At the DFT (r2SCAN) level, Y2NiPdGa4 [Amm2] shows a mean atoms-in-molecules (AIM) basin volume for Y of 15.3 Å³, a mean atoms-in-molecules (AIM) basin volume for Ni of 16.7 Å³, a mean atoms-in-molecules (AIM) basin volume for Pd of 21.2 Å³ and a mean atoms-in-molecules (AIM) basin volume for Ga of 18.3 Å³. According to r2SCAN+rVV10, Ba4AsPBr2 [P2/m] has a mean atoms-in-molecules (AIM) basin volume for Ba of 30.1 Å³, a mean atoms-in-molecules (AIM) basin volume for As of 46.6 Å³, a mean atoms-in-molecules (AIM) basin volume for P of 44.2 Å³ and a mean atoms-in-molecules (AIM) basin volume for Br of 44.2 Å³. According to DFT (r2SCAN), Pb2CdTeO6 [C2/c] has a mean atoms-in-molecules (AIM) basin volume for Pb of 20.6 Å³, a mean atoms-in-molecules (AIM) basin volume for Cd of 14.0 Å³, a mean atoms-in-molecules (AIM) basin volume for Te of 8.5 Å³ and a mean atoms-in-molecules (AIM) basin volume for O of 12.9 Å³. According to r2SCAN+rVV10, KYMgCl6 [P-31c] has a mean atoms-in-molecules (AIM) basin volume for K of 21.6 Å³, a mean atoms-in-molecules (AIM) basin volume for Y of 13.9 Å³, a mean atoms-in-molecules (AIM) basin volume for Mg of 5.5 Å³ and a mean atoms-in-molecules (AIM) basin volume for Cl of 34.9 Å³. According to DFT (r2SCAN), CaPt3In2 [P6/mmm] has a mean atoms-in-molecules (AIM) basin volume for Ca of 14.9 Å³, a mean atoms-in-molecules (AIM) basin volume for Pt of 24.1 Å³ and a mean atoms-in-molecules (AIM) basin volume for In of 17.3 Å³. According to DFT (r2SCAN), K2LiTa6O12(PO4)3 [P1] has a mean atoms-in-molecules (AIM) basin volume for K of 22.8 Å³, a mean atoms-in-molecules (AIM) basin volume for Li of 3.8 Å³, a mean atoms-in-molecules (AIM) basin volume for Ta of 9.1 Å³, a mean atoms-in-molecules (AIM) basin volume for P of 2.8 Å³ and a mean atoms-in-molecules (AIM) basin volume for O of 16.1 Å³. At the DFT (r2SCAN) level, Ag5BiSe4 [C2/m] shows a mean atoms-in-molecules (AIM) basin volume for Ag of 20.2 Å³, a mean atoms-in-molecules (AIM) basin volume for Bi of 23.0 Å³ and a mean atoms-in-molecules (AIM) basin volume for Se of 26.6 Å³. At the DFT (r2SCAN) level, CrRh2Pt [I-4m2] shows a mean atoms-in-molecules (AIM) basin volume for Cr of 9.6 Å³, a mean atoms-in-molecules (AIM) basin volume for Rh of 14.7 Å³ and a mean atoms-in-molecules (AIM) basin volume for Pt of 17.1 Å³. According to r2SCAN+rVV10, GdO(IO3) [Pca2_1] has a mean atoms-in-molecules (AIM) basin volume for Gd of 14.6 Å³, a mean atoms-in-molecules (AIM) basin volume for I of 14.9 Å³ and a mean atoms-in-molecules (AIM) basin volume for O of 13.9 Å³. At the DFT (r2SCAN) level, CuScSnS3 [Cmc2_1] shows a mean atoms-in-molecules (AIM) basin volume for Cu of 12.6 Å³, a mean atoms-in-molecules (AIM) basin volume for Sc of 10.2 Å³, a mean atoms-in-molecules (AIM) basin volume for Sn of 23.1 Å³ and a mean atoms-in-molecules (AIM) basin volume for S of 25.5 Å³. At the r2SCAN+rVV10 level, NbF5 [Pnma] shows a mean atoms-in-molecules (AIM) basin volume for Nb of 8.8 Å³ and a mean atoms-in-molecules (AIM) basin volume for F of 16.0 Å³. At the DFT (r2SCAN) level, Y5Ir2Au [I4/mcm] shows a mean atoms-in-molecules (AIM) basin volume for Y of 18.0 Å³, a mean atoms-in-molecules (AIM) basin volume for Ir of 32.5 Å³ and a mean atoms-in-molecules (AIM) basin volume for Au of 40.8 Å³. According to DFT (r2SCAN), ScHfGa4 [Immm] has a mean atoms-in-molecules (AIM) basin volume for Sc of 11.6 Å³, a mean atoms-in-molecules (AIM) basin volume for Hf of 16.1 Å³ and a mean atoms-in-molecules (AIM) basin volume for Ga of 18.8 Å³. At the DFT (r2SCAN) level, V4GaC3 [P6_3/mmc] shows a mean atoms-in-molecules (AIM) basin volume for V of 8.4 Å³, a mean atoms-in-molecules (AIM) basin volume for Ga of 17.8 Å³ and a mean atoms-in-molecules (AIM) basin volume for C of 10.4 Å³. According to DFT (r2SCAN), CeCr2Al20 [Fd-3m] has a mean atoms-in-molecules (AIM) basin volume for Ce of 20.6 Å³, a mean atoms-in-molecules (AIM) basin volume for Cr of 18.9 Å³ and a mean atoms-in-molecules (AIM) basin volume for Al of 15.7 Å³. At the DFT (r2SCAN) level, LuAlSi [Cmcm] shows a mean atoms-in-molecules (AIM) basin volume for Lu of 15.2 Å³, a mean atoms-in-molecules (AIM) basin volume for Al of 12.5 Å³ and a mean atoms-in-molecules (AIM) basin volume for Si of 27.4 Å³.